formula  symmetry  system  theory  result
TiRh2Ge2  #139  +3% isotropic strain within the (001) plane  DFT-HSE06  electronic DOS in a window of about ±0.2 eV centered on the Fermi energy 0.446 states/eV per atom; strain-induced change in total energy 22.77 meV/atom; average in-plane stress (tensile positive) 7.170 GPa
Cu2HgSnS2Te2  #5  -  PET-OMAD-S (machine-learned potential)  arithmetic mean of the Voigt and Reuss shear moduli 20.13 GPa; Hill-averaged Young's modulus 54.13 GPa; maximum zone-centre phonon frequency ω_max of the modelled cell 303.4 1/cm; ν (Hill average) 0.345; vL (polycrystal) 3.644 km s⁻¹; speed of sound (shear waves, polycrystal) 1.774 km s⁻¹